According to TASK on r²SCAN+rVV10 geometries, the Mo/o-ZrO₂/Mo stack in short circuit ((001)-oriented Pca2_1 film, (110)-oriented metal) (8 cation planes thick, bcc Mo strained to fit the film, abrupt single-domain model, polarization counted from cubic fluorite, with 1/2 N added for each outermost cation at its top interface, at the top electrode) (remark: the same calculation in r2SCAN+rVV10 missed its lab check; includes any change in the interface's bonding) has a change in the electron barrier on polarization switching (pointing away from the electrode minus toward it) of 0.78 eV. At the unimolecular rate theory on PBE0-D3(BJ) level, gaseous CH3CH2N(CH3)CH3 (10 Pa in 100 Pa of N2) (remark: the same calculation in ωB97M-V missed its lab check on main-group rates) shows a log10 of an upper bound on the total one-step unimolecular decomposition rate in s⁻¹ (100 °C) of -22.7, a log10 of an upper bound on the total one-step unimolecular decomposition rate in s⁻¹ (200 °C) of -13.6, a log10 of an upper bound on the total one-step unimolecular decomposition rate in s⁻¹ (300 °C) of -7.7, a log10 of an upper bound on the total one-step unimolecular decomposition rate in s⁻¹ (400 °C) of -3.5 and a temperature at which an upper bound on the total one-step unimolecular decomposition rate reaches 0.01 s⁻¹ of 450 °C. At the HSE06 level, Co on B's site in free-standing monolayer h-BN (remark: may be a broken-symmetry spin state; such sites, shapes and spins missed their lab check) shows a net spin moment (charge +1) of 1 μB. According to HSE06 on r²SCAN geometries, the recoil ejection of Cl from the surface of Si0.5Ge0.5(100)-(2×1), with one H on each dimer atom, then modified (added HCl: 3.3 per nm²) (kick along the outward normal to the Cl atom, which has 1 Cl-Si bond to the surface and is outermost, 1.22 nm² cell at 0 K) (remark: not checked against measurements) has a frozen-atom removal energy (to take neutral Cl far away with every atom frozen) of 4.44 eV. According to DD-PBE0 on HSE06 geometries, a S-for-O substitution adjacent to a Sn-for-Si substitution (SO–SnSi) in low quartz (silica) (charge +3, spin 1/2, about C1 symmetry, nucleus: S with 2 O at 1.55 Å, part of the defect and with the most spin) (remark: the sign means little, as η is near 1) has a quadrupole coupling eQVzz/h of ³³S of -31.9 MHz. According to rev-vdW-DF2 with HSE06 band edges, a Ru-for-Sn substitution (RuSn) in inverse spinel zinc orthostannate [P4₁22, tetragonal] (with the pure elements as reservoirs) (remark: not checked against measurements) has a formation energy with Fermi level in mid gap of 2.06 eV and a most stable charge with Fermi level in mid gap of 1 e. According to optB88-vdW//rev-vdW-DF2, Rh(CH₂CHCH₂)(CO)₂(ads) → Rh(CH₂CHCH)(CO)₂(ads) + H(ads) on Rh(211) at a H precoverage of 11.2 nm⁻² (1.07 nm² cell) (remark: the same calculation in rev-vdW-DF2 missed its lab check on clean surfaces' barriers; the layer rearranges into a higher form than its reference, and a lower one may exist; it binds differently on the clean surface) has an energy of the transition state less that on the clean surface, both relative to the gas of 1.28 eV. According to TASK, LaCu₂Si₂ [I4/mmm, tetragonal] (remark: not checked against measurements) has a product ρλ of resistivity and mean free path (constant mean free path, along a) of 16.5 ×10⁻¹⁶ Ω m², a product ρλ of resistivity and mean free path (constant mean free path, along c) of 13.6 ×10⁻¹⁶ Ω m² and a product ρλ of resistivity and mean free path (constant mean free path, averaged over directions) of 15.4 ×10⁻¹⁶ Ω m². According to r²SCAN+rVV10, polar orthorhombic ZrO₂ (space group Pca2_1) with 9.38% of the cations replaced by La and 9.38% by V (stress-free, one quasi-random Zr26La3V3O64 cell) (remark: the polar phase is strongly distorted) has a mean Bader charge of La of 2.15 e, a mean Bader charge of Zr of 2.68 e, a mean Bader charge of V of 2.34 e and a mean Bader charge of O of -1.30 e. At the rev-vdW-DF2 level, *H₂O → *OH + *H on CH₂CHCH₂*-precovered Ir(111), 2.9 CH₂CHCH₂* nm⁻² (1.03 nm² cell) (remark: not checked against measurements) shows a reaction energy (each species adsorbed separately) of -0.05 eV. According to r²SCAN+rVV10//rev-vdW-DF2, SiH₃SiH₂SiH₂ on Si-terminated NbSi₂(101̄2) with 13.7 preadsorbed Si atoms per nm² (1.53 nm² cell) (remark: the same calculation in rev-vdW-DF2 missed its lab check on clean surfaces; an adsorbed state may be short-lived; the layer has a lower arrangement that the search missed) has a change in adsorption energy from the clean surface (positive if weaker) of 0.82 eV. According to optB88-vdW//rev-vdW-DF2, the reaction Mo(N(CH3)2)* → Mo(CH3NCH2)* + H* on Mo/Si-terminated tetragonal MoSi2(110) (remark: this method puts whole depositions too far uphill) has a reaction energy (each species adsorbed separately) of 0.36 eV.